First-principles data

* α-cristobalite SiO<sub>2</sub>(101) slab with a surface concentration of 4.9 F atoms per nm², ligand transfer F* + B(CH3)3 → CH3* + BF(CH3)2, which hands CH3 to a top Si atom (originally bonded to 3 O and 1 F), 1.63 nm² supercell: ωB97M-V//r²SCAN+rVV10 (remark: not checked against measurements) adsorption energy before reaction (negative if bound) -0.33 eV, reaction energy (from the separated reactants to the separated products) -0.26 eV, reaction energy (from the separated reactants to the adsorbed products, before desorption) -0.62 eV, desorption energy of the gaseous product 0.36 eV